DFT results

When the zirconium vacancy neighboring the oxygen vacancy in baddeleyite (O2Zr) (charge -1, spin 1/2, on the O site with 3 Zr at a mean 2.09 Å, about C1 symmetry, nucleus: Zr with 7 O at 2.04 to 2.28 Å, 4.55 Å from the atom with the most spin) is calculated with DD-PBE0 on HSE06 geometries (remark: this charge is never the stable one), the ⁹¹Zr quadrupole coupling constant CQ is -23.6 MHz and the N↑ − N↓ in the atom's Voronoi cell is 0.000 electrons.